[HSE] ZnMg3O4 (space group Pm-3m): theoretical least direct gap = 5.40 eV
[r²SCAN] spinel MgDy2S4: density = 4.60 g/cm³, energy above competing phases = 12 meV/atom [lab value: MgDy2S4 (MnY2S4 type, Cmc21): density = 5.26 g/cm³ (X-ray)]
[r²SCAN+U] InNi2BiO6 (space group R3): theoretical least direct gap = 0.82 eV
[r²SCAN] ZrSc2N2 (space group Immm), (010) slab: work function = 2.50 eV
[Eliashberg theory (on r²SCAN's linear response, with PBEsol's spin-orbit correction)] HfLa3O (space group Pm-3m): Sommerfeld coefficient γ in r2SCAN, with any correction for spin-orbit coupling = 18.50 mJ/(mol K²), superconducting temperature by anisotropic Eliashberg theory in r2SCAN, with any correction for spin-orbit coupling = 2.6 K, electron-phonon coupling λ = 0.65, superconducting temperature by isotropic Eliashberg theory = 2.2 K, spread of the superconducting gap over the Fermi surface in r2SCAN, with any correction for spin-orbit coupling = 57 %, London penetration depth without defects = 65 nm
[r²SCAN] B20 TcSi, (100) slab: work function = 4.50 eV
[r²SCAN] ZnAlPS (space group R3m): lattice thermal conductivity along a at 300 K by the Boltzmann equation in r2SCAN = 22.66 W/(m K), lattice thermal conductivity along b at 300 K by the Boltzmann equation in r2SCAN = 22.66 W/(m K), lattice thermal conductivity along c at 300 K by the Boltzmann equation in r2SCAN = 19.44 W/(m K), free path beyond which half of the heat is carried at 300 K by the Boltzmann equation in r2SCAN = 159.5 nm, mean lattice thermal conductivity with one isotope of each element at 300 K by the Boltzmann equation in r2SCAN = 22.41 W/(m K), share of the heat-carrying phonons' scattering that is by four-phonon collisions at 300 K by the Boltzmann equation in r2SCAN = 8.0 %
[r²SCAN] AlCu (space group Pm-3m), (111) slab: work function = 4.60 eV
[r²SCAN] W2N (ditungsten nitride) (space group P63/mmc): mean ε2 of the transitions between bands from 800 to 2500 nm = 14.0, mean absorption of a small sphere in water from 700 to 1350 nm = 6.6 μm² per μm³, mean absorption of a small sphere in water from 400 to 700 nm = 11.3 μm² per μm³
[HSE06, on the structure from r²SCAN+rVV10] In2CuAsS2 (space group I-4m2): electronic permittivity in HSE06 = 8.49
[r²SCAN+rVV10] Cu2Cs2Sb2Se5 (space group P-1): density = 5.16 g/cm³, energy above competing phases = 6 meV/atom, cohesive energy = 3.29 eV/atom
[r²SCAN+U with the gap of HSE06, with independent particles] double perovskite WFeCa2O6: film's extinction coefficient k at 365 nm = 0.05, film's refractive index n at 365 nm = 2.46
[strained cells' stresses (r²SCAN+rVV10)] 1T-tin diselenide: longitudinal modulus, as AMSET was given it = 59 GPa
[GGA-PBEsol] Ge2SiAs3 (space group P-3m1): logarithmic mean energy of the phonons that couple = 14.6 meV, London penetration depth without defects = 32 nm, coherence length without defects = 150 nm, spread of the superconducting gap over the Fermi surface = 26 %, product of λ and the phonons' mean square energy = 228 meV²
[r²SCAN] Pd5Se4 (space group P21/c), (10-3) slab: work function = 5.34 eV
[r²SCAN] DyCd (space group Pm-3m), (211) surface: surface energy = 1.16 J/m²
[r²SCAN+rVV10] HfAg2Te3 (space group C2/m): density = 7.82 g/cm³, energy above competing phases = 23 meV/atom, cohesive energy = 3.93 eV/atom
[r²SCAN+rVV10] Bi4AuRh (space group P4/mmm): width of the hyperbolic range of photon energy = 0.00 eV, chroma C* = 4, lightness L* = 81, redness a* = 4, yellowness b* = -2, least plasma energy over polarisations = 5.25 eV
[r²SCAN] Ga4CdSb4Se (space group R3m): lattice thermal conductivity along a at 300 K by the Boltzmann equation in r2SCAN = 12.86 W/(m K), lattice thermal conductivity along b at 300 K by the Boltzmann equation in r2SCAN = 12.86 W/(m K), lattice thermal conductivity along c at 300 K by the Boltzmann equation in r2SCAN = 7.71 W/(m K), free path beyond which half of the heat is carried at 300 K by the Boltzmann equation in r2SCAN = 161.7 nm, mean lattice thermal conductivity with one isotope of each element at 300 K by the Boltzmann equation in r2SCAN = 11.35 W/(m K), share of the heat-carrying phonons' scattering that is by four-phonon collisions at 300 K by the Boltzmann equation in r2SCAN = 16.0 %
[derived from displacements and Berry phases for the dielectric response (r²SCAN)] MnCd3Te4 (space group I-42m): lowest polar vibration = 123 cm⁻¹
[Eliashberg theory (on r²SCAN's linear response, with PBEsol's spin-orbit correction)] Au2Pd (space group C2/m): Sommerfeld coefficient γ in r2SCAN, with any correction for spin-orbit coupling = 2.52 mJ/(mol K²), superconducting temperature by anisotropic Eliashberg theory in r2SCAN, with any correction for spin-orbit coupling = 0.0 K, electron-phonon coupling λ = 0.11, superconducting temperature by isotropic Eliashberg theory = 0.0 K, product of λ and the phonons' mean square energy in r2SCAN, with any correction for spin-orbit coupling = 17 meV², logarithmic mean energy of the phonons that couple in r2SCAN, with any correction for spin-orbit coupling = 9.9 meV
[r²SCAN] Ni4Ge3Si (space group P21/m), (10-3) slab, spin-paired calculation: work function = 4.68 eV
[PBEsol with the coupling to phonons] Pd4Ca2As3 (space group I-4m2): Sommerfeld coefficient γ = 13.87 mJ/(mol K²)
[r²SCAN+U] FeCuAg2O4 (space group C2/m): formation energy = -0.81 eV per atom
[HSE06 with spin-orbit coupling where it matters, averaged at 300 K, over all directions] Rb2P3 (space group Fmmm): mean hole mass in HSE06 = 0.80 mₑ
[GGA-PBEsol] Cr3SiB4 (space group Pmmm): net magnetic moment = 0.00 μB per atom
[strained cells' levels (r²SCAN, without spin-orbit coupling)] wurtzite cadmium sulfide (space group P63mc): holes' deformation potential = 1.6 eV
[a fit to the RPA's screening (on r²SCAN's bands)] Hf2ZrGeO8 (space group I-42m): inverse range of the screening = 1.50 Å⁻¹
[a fit to the RPA's screening (on r²SCAN's bands)] Al2InAs3 (space group Cc): inverse range of the screening = 1.17 Å⁻¹
[r²SCAN+DMFT at 600 K with a fixed double counting] Co3Fe4 (space group R-3m): resistivity's change with a tenth of the assumed scattering rate = 13 %, paramagnet's power factor at 600 K by DMFT = 0.0 μW/(cm K²), paramagnet's electronic thermal conductivity at 600 K by DMFT = 23.4 W/(m K)
[r²SCAN] Ir2Co13 (space group P-1), (212) slab: work function = 5.13 eV
[r²SCAN] β-diniobium nitride, (20-21) slab: surface energy = 2.75 J/m²